PET-MAD (a learned potential) gives germanium migration via the Si³⁺–O–Ge path, with Ge substituted for Si⁴⁺, in model A of the Si(110)/SiO2 interface (across 1, ∠Si–O–Si = 125°) at a strain of -0.1% a formation energy with respect to the atom in crystalline silicon of 3.79 eV and an energy difference for the hop (final minus initial) of -1.00 eV.

PET-MAD (a learned potential) predicts that the Si⁰–Si²⁺–O pathway for silicon migration (entry 3, Si–Si distance of 2.40 Å and Si–O–Si angle of 126°) in model A of the interface between (001) silicon and SiO2 has a formation energy with respect to the atom in crystalline silicon of 3.75 eV and a migration energy barrier of 0.121 eV.

PET-MAD (a learned potential) gives the As jump along the O-Si⁴⁺-O unit around site 24 (Si-O-Si bond angles of 145° and 134°) in model D of the Si(111)-SiO2 interface a formation energy with respect to the atom in crystalline silicon of 4.08 eV and an energy difference for the hop (final minus initial) of 1.05 eV.

HSE06 (CP2K, on a learned potential's structure) predicts that the phosphorus migration step along an O-Si⁴⁺-O unit with 150° and 133° Si-O-Si bridges in the amorphous SiO2 network (structure D, around site 128) has a formation energy with respect to the atom in crystalline silicon of 5.95 eV and a migration energy barrier of 0.785 eV.

PET-MAD (a learned potential) gives B migration along the Si⁰–Si²⁺–O path at the Si(110)/SiO2 interface (model A, entry 66, Si–Si distance 2.34 Å, Si–O–Si angle 151°) a formation energy with respect to the atom in crystalline silicon of 2.64 eV and a migration energy barrier of 0.824 eV.

PET-MAD (a learned potential) predicts that the Pb hop via Si³⁺-O-Si⁴⁺ at the Si(110)–SiO2 interface (model A, crossing site 18, ∠Si-O-Si = 143°, ε = -3.0%) has a formation energy with respect to the atom in crystalline silicon of 1.48 eV and an energy difference for the hop (final minus initial) of 0.128 eV.

HSE06 gives S migration along Si³⁺–O–Si⁴⁺ in model C of the Si(110)/SiO2 interface (across site 12, Si–O–Si bond angle 136°) a formation energy with respect to the atom in crystalline silicon of 2.88 eV, an energy difference for the hop (final minus initial) of -0.109 eV and a migration energy barrier of 0.875 eV.